We ran DFT-PBEsol on CaMgCoNi₃ (R3m) and found that its density ρ is 6.00 g/cm³, its energy relative to competing phases is 52 meV per atom and its electronic density of states at the Fermi level N(E_F) is 1.00 per eV per atom.

When NiTi₅P₂S₄ (Pmma) is calculated with DFT-r2SCAN, the density ρ is 4.27 g/cm³, the energy relative to competing phases is 83 meV per atom, the cohesive energy per atom is 5.26 eV/atom and the electronic density of states at the Fermi level N(E_F) is 0.52 per eV per atom.

We ran r2SCAN+rVV10 on Ru₂WO₇ (P2₁/c) and found that its density ρ is 7.49 g/cm³, its energy relative to competing phases is 56 meV per atom, its cohesive energy per atom is 5.79 eV/atom and its electronic density of states at the Fermi level N(E_F) is 0.08 per eV per atom.

When Pt₃S₂ (Immm) is calculated with r2SCAN+rVV10, the density ρ is 12.35 g/cm³, the energy relative to competing phases is 188 meV per atom, the cohesive energy per atom is 5.13 eV/atom and the electronic density of states at the Fermi level N(E_F) is 0.57 per eV per atom.

When AgPt₂S₃ (R3̄m) is calculated with DFT-r2SCAN, the density ρ is 8.55 g/cm³, the energy relative to competing phases is 43 meV per atom and the electronic density of states at the Fermi level N(E_F) is 0.04 per eV per atom.

We ran DFT-r2SCAN on YPON2 (Pnma) and found that its density ρ is 5.71 g/cm³, its energy relative to competing phases is 746 meV per atom and its cohesive energy per atom is 5.26 eV/atom.

We ran DFT-r2SCAN on W₃Ru₃Cd (Cm) and found that its density ρ is 14.77 g/cm³, its energy relative to competing phases is 81 meV per atom, its cohesive energy per atom is 6.21 eV/atom and its electronic density of states at the Fermi level N(E_F) is 0.68 per eV per atom.

We ran r2SCAN+rVV10 on Mg₃NTe₂ (I4/mmm) and found that its density ρ is 4.32 g/cm³, its energy relative to competing phases is 237 meV per atom, its cohesive energy per atom is 3.26 eV/atom and its electronic density of states at the Fermi level N(E_F) is 0.04 per eV per atom.

When Ca₃As₂ (calcium arsenide) (Pnma) is calculated with DFT-r2SCAN, the density ρ is 3.30 g/cm³ and the cohesive energy per atom is 3.75 eV/atom. Measurements on Ca3As2 (phase not stated) find a density of 3.031 g/cm³ (298 K).

When LaRuF₇ (Cmmm) is calculated with r2SCAN+rVV10, the density ρ is 4.38 g/cm³, the energy relative to competing phases is 141 meV per atom, the cohesive energy per atom is 4.87 eV/atom and the electronic density of states at the Fermi level N(E_F) is 0.18 per eV per atom.

When MgHf2TaN5 (Cm) (no spin) is calculated with DFT-r2SCAN, the density ρ is 9.13 g/cm³ and the cohesive energy per atom is 6.72 eV/atom.

We ran r2SCAN+U on BaCuFeO₃ (I4/mmm) and found that its density ρ is 5.95 g/cm³ and its energy relative to competing phases is 44 meV per atom.

We ran DFT-r2SCAN on Mg₁₉SiN₁₀S₂ (P6₃/mmc) and found that its density ρ is 2.60 g/cm³, its energy relative to competing phases is 57 meV per atom and its cohesive energy per atom is 3.74 eV/atom.

When GaNbO₂ (Pm) is calculated with DFT-r2SCAN, the density ρ is 5.48 g/cm³, the energy relative to competing phases is 58 meV per atom, the cohesive energy per atom is 5.78 eV/atom and the electronic density of states at the Fermi level N(E_F) is 0.08 per eV per atom.

We ran DFT-r2SCAN on NaSmUO₅ (P2₁/c) and found that its density ρ is 6.71 g/cm³.

When MgWSe4 (I-4) is calculated with r2SCAN+rVV10, the density ρ is 5.05 g/cm³ and the cohesive energy per atom is 4.04 eV/atom.